We ran r2SCAN+D3(BJ) on orthorhombic CTe<sub>2</sub> (Ibam) and found that its density is 4.298 g/cc, its mean distance to the closest neighbouring atom is 1.906 Å, its a is 6.511 Å, its unit cell dimension b is 8.644 Å, its c-axis lattice parameter is 7.338 Å and its d<sub>avg</sub> (Te site to first-shell neighbours) is 1.906 Å.

When YZn2Al (P63/mmc) is calculated with HSE, the volume per atom is 19.2 Å³ per atom.

When orthorhombic ordered PbS<sub>0.2</sub>Te<sub>0.8</sub> (Imm2) is calculated with r2SCAN+rVV10 (remark: doubtful: it includes the strain energy of another functional's geometry), the formation energy from the elements is -0.52 eV/atom.

We ran vdW-DF2 on tetragonal PdNiSn (P4/nmm) and found that its volume per atom is 18.1 Å³ per atom.

When IrCo2RuSi4 (Pmmm) is calculated with r²SCAN, the volume per atom is 11.8 Å³ per atom.

When cubic ordered NiSi<sub>0.5</sub>Ge<sub>0.5</sub> (Fm-3m) is calculated with LDA, the volume per atom is 11.5 Å³ per atom.

When orthorhombic CaAuO<sub>2</sub> (Cmmm) (cell parameters taken from SrAuO<sub>2</sub>) is calculated with HSE (remark: doubtful), the calculated band-gap energy is 0.48 eV.

When PbGe2SSe2 (Imm2) (at 6 GPa) is calculated with LAK, the volume per atom is 23.8 Å³ per atom.

When monoclinic Mg<sub>2</sub>Nb<sub>2</sub>O<sub>7</sub> (C2/m) is calculated with GGA-PBEsol, the hole conductivity effective mass (directional harmonic mean) is 1.524 m₀.

We ran HSE on HfTiZr4Si4 (P4/m) (+2% biaxial strain in the (001) plane) and found that its calculated band-gap energy is 0.00 eV.

When orthorhombic MnNi<sub>5</sub>Ag<sub>6</sub> (Immm) is calculated with vdW-DF-cx, the DOS within ~0.4 eV of E<sub>F</sub> is 1.113 states/eV per atom, the spin polarisation of the electronic states near the Fermi level is -29.01 % and the largest single-site spin moment (m<sub>max</sub>) is 3.754 μ_B.

We ran BEEF-vdW on WC (I41/amd) (on the lattice of WB) and found that its DOS within ~0.2 eV of E<sub>F</sub> is 0.427 states/eV per atom.

When orthorhombic HgZn<sub>2</sub>Te<sub>3</sub> (Imm2) is calculated with SG4, the bulk elastic modulus is 47 GPa.

We ran SevenNet-l3i5+D3(BJ) (machine-learned potential) on wolframite InTaO<sub>4</sub> and found that its bulk elastic modulus is 167 GPa. When InTaO4 (P2/c) is measured, the bulk modulus is 179 GPa (wolframite).

We ran MS-B86bl on cubic LiLuNiPb (F-43m) and found that its m<sub>e</sub>* is 0.61 m₀.

We ran rigid-ion Morse (force field) on rhombohedral Al<sub>4</sub>Si<sub>3</sub>GeO<sub>14</sub> (R-3m) and found that its volume per atom is 8.9 Å³ per atom.